DFT results

Calculations on Ga2AlPAs2 (010) in Imm2 (d_slab = 12.0 Å) with GGA-PBE yield an EA of 4.11 eV. Calculations on a (11-20) film of GaAlAs2 (about 10 Å thick ({110} on the underlying cubic axes)) with r2SCAN+D3(BJ) yield an EA of 4.29 eV.